DFT results

| Formula | Space group | Method | Result |
|---|---|---|---|
| EuSO4 | I41/a | r2SCAN+rVV10 | theoretical gap's slope with the logarithm of the volume -2.58 eV; gap's slope with pressure 28.0 meV per GPa; theoretical least direct gap's slope with the logarithm of the volume -2.63 eV; growth of the moments for 1% more volume 0.00 % |
| SiC₂F₅ | #2 | r2SCAN+rVV10 | theoretical gap's slope with the logarithm of the volume 0.51 eV; gap's slope with pressure -33.7 meV per GPa; theoretical least direct gap's slope with the logarithm of the volume 0.58 eV |
| monoclinic lithium metaborate | - | DFT-r2SCAN | theoretical gap's slope with the logarithm of the volume -8.64 eV; gap's slope with pressure 251.7 meV per GPa; theoretical least direct gap's slope with the logarithm of the volume -8.64 eV |
| MoIr₂O₆ | #149 | DFT-r2SCAN | theoretical gap's slope with the logarithm of the volume 0.70 eV; gap's slope with pressure -2.6 meV per GPa; theoretical least direct gap's slope with the logarithm of the volume 0.70 eV |
| ScCs₃Br₆ | #225 | r2SCAN+rVV10 | theoretical gap's slope with the logarithm of the volume -0.99 eV; gap's slope with pressure 60.0 meV per GPa; theoretical least direct gap's slope with the logarithm of the volume -1.02 eV |
| cubic perovskite caesium calcium bromide | - | r2SCAN+rVV10 | theoretical gap's slope with the logarithm of the volume -3.08 eV; gap's slope with pressure 126.3 meV per GPa; theoretical least direct gap's slope with the logarithm of the volume -2.93 eV |
| NaBe(CO₃)(OH) | #4 | r2SCAN+rVV10 | theoretical gap's slope with the logarithm of the volume -5.11 eV; gap's slope with pressure 94.7 meV per GPa; theoretical least direct gap's slope with the logarithm of the volume -5.84 eV |
| Mo₉Ba₄S₂₂ | #2 | r2SCAN+rVV10 | theoretical gap's slope with the logarithm of the volume -4.25 eV; gap's slope with pressure 107.1 meV per GPa; theoretical least direct gap's slope with the logarithm of the volume -4.25 eV |
| VAgLi₂O₄ | #121 | r2SCAN+rVV10 | theoretical gap's slope with the logarithm of the volume 1.11 eV; gap's slope with pressure -16.7 meV per GPa; theoretical least direct gap's slope with the logarithm of the volume 2.44 eV |
| AcAg₂BS₄ | #121 | DFT-r2SCAN | theoretical gap's slope with the logarithm of the volume 2.22 eV; gap's slope with pressure -29.6 meV per GPa; theoretical least direct gap's slope with the logarithm of the volume 2.22 eV |
| antifluorite Na2Se | Fm-3m | r2SCAN+rVV10 | theoretical gap's slope with the logarithm of the volume -3.04 eV; gap's slope with pressure 111.4 meV per GPa; theoretical least direct gap's slope with the logarithm of the volume -3.04 eV |